DFT results

With PBEsol+SOC, we obtain for LaAc (P4/mmm) (remark: doubtful: it includes the strain energy of another functional's geometry) an enthalpy of mixing ΔH_mix with respect to pure Fm-3m actinium and Fm-3m lanthanum of 2.507 meV/atom.